{"formula": "hcp Fe", "sg": "P63/mmc", "case": "Ni(Fe) defect, sublattice concentration 1/36", "xc": "r²SCAN", "remark": "doubtful: the cells may be in different spin or electronic states, so their differences needn't come from the stated change", "mean distance between the dopant and its 12 nearest neighbours [Å]": 2.565}
{"formula": "Ca6Pd5", "sg": "C2/m", "case": "Au(Pd) defect (site 1 of 3), sublattice concentration 1/15", "xc": "MACE-MPA-0 (machine-learned potential)", "substitutional energy [eV]": -0.2}
{"formula": "BaSb2B2O7", "sg": "R32", "case": "Ge substituting for Sb, 1 in 8", "xc": "GGA-PBEsol", "substitutional energy [eV]": 0.5}
{"formula": "AlGaHgSe2Te2", "sg": "C2", "xc": "r²SCANh", "calculated bandgap energy [eV]": 1.9}
{"formula": "B4CO4", "sg": "I-4", "xc": "HSE06", "calculated bandgap energy [eV]": 7.1}
{"formula": "(10-10) As2In3P surface", "sg": "P-3m1", "case": "slab thickness = 10.2 Å", "xc": "r²SCAN", "avg. NN distance rNN [Å]": 2.668, "extent of the slab's atomic coordinates along the surface normal [Å]": 9.085, "minimum distance between any two atoms [Å]": 2.608}
{"formula": "In4Rh3", "sg": "R-3m", "xc": "vdW-DF-cx", "near-Fermi-level density of states (DOS, window half-width ≈ 0.2 eV) [states/eV per atom]": 0.509}
{"formula": "(0001) N3U2 surface", "sg": "P-3m1", "case": "slab thickness = 17.0 Å", "xc": "PBEsol+SOC", "near-Fermi-level density of states (DOS, window half-width ≈ 0.2 eV) [states/eV per atom]": 1.320, "maximum spin magnetic moment on a single atom [Bohr magnetons]": 1.273, "magnitude of the largest atomic orbital magnetic moment [Bohr magnetons]": 1.298}
{"formula": "(1 1 0) AsB2P surface", "sg": "I-42d", "case": "slab thickness = 11.5 Å", "xc": "HSE06", "avg. NN distance rNN [Å]": 1.960, "extent of the slab's atomic coordinates along the surface normal [Å]": 10.28, "minimum distance between any two atoms [Å]": 1.902}
{"formula": "S7Sn3TeZr", "sg": "P3m1", "case": "neutral Te(Sn) defect (site 3 of 3), 36 atoms/cell", "xc": "rVV10", "near-Fermi-level density of states (DOS, window half-width ≈ 0.4 eV) [states/eV per atom]": 0.247}
{"formula": "(1 0 0) Al2In3Sb5 surface", "sg": "I-4m2", "case": "slab thickness = 9.0 Å", "xc": "r²SCAN+D3(BJ)", "ionization energy [eV]": 4.8}
{"formula": "MAX-phase InNZr2", "case": "B(N) defect, sublattice concentration 1/8", "xc": "HSE06", "near-Fermi-level density of states (DOS, window half-width ≈ 0.4 eV) [states/eV per atom]": 0.319}
{"formula": "AlMg4Pd", "case": "(100)-cut slab, around 10 Å in thickness", "xc": "HSE06", "calculated bandgap energy [eV]": 0.0}
{"formula": "TiVRhGa", "sg": "F-43m", "case": "Ag substituting for Rh, 1 in 8", "xc": "GGA-PBEsol", "remark": "doubtful: the moment doesn't fit the electron count, so bands are partly filled on this k-mesh", "near-Fermi-level density of states (DOS, window half-width ≈ 0.4 eV) [states/eV per atom]": 0.554, "spin polarization near EF [%]": -51.27, "net μ_spin per cell [Bohr magnetons]": 21.8, "maximum spin magnetic moment on a single atom [Bohr magnetons]": 2.210}
{"formula": "(1 0 0) Ga3Mn2 surface", "sg": "P4/m", "case": "slab thickness = 9.0 Å", "xc": "HSE06", "remark": "doubtful: it includes the strain energy of another functional's geometry", "γ_surf [J/m2]": 0.8}
{"formula": "AlGa2InNP3", "sg": "Cm", "xc": "r²SCAN", "cell volume per atom [Å3/atom]": 19}